ScInAl2O6 (No. 164); SevenNet-l3i5+D3(BJ) (machine-learned potential); bulk modulus: 195 GPa
SrYAuS3 (No. 11); MACE-MPA-0+D3(BJ) (machine-learned potential); bulk modulus: 58 GPa
TiPt9Cu2 (No. 139), I4/mmm ordered phase, 67% dissimilar pairs; EAM (force field); bulk modulus: 257 GPa
Hf2MnRh (No. 123); DFT-r2SCAN; bulk modulus: 190 GPa
Au8Zn3 (No. 12); PET-OMat-S (machine-learned potential); bulk modulus: 119 GPa
HgCl2 (mercuric chloride) (No. 166), lattice fixed to that of CdCl2; rev-vdW-DF2; bulk modulus: 28 GPa
CsSbTe2 (R3m); DFT-PBEsol; bulk modulus: 28 GPa
MgAg2SiSSe3 (No. 8); PET-OMat-S (machine-learned potential); bulk modulus: 50 GPa
Co5PtAl6 (No. 65); PET-OMat-S (machine-learned potential); bulk modulus: 170 GPa
UBi2 (uranium dibismuthide) (No. 62); MACE-MPA-0 (machine-learned potential); bulk modulus: 57 GPa
Na4Cu2PSb (No. 38); PET-OMat-S (machine-learned potential); bulk modulus: 29 GPa
Mn3Fe2Co2 (No. 8); MEAM (force field); bulk modulus: 161 GPa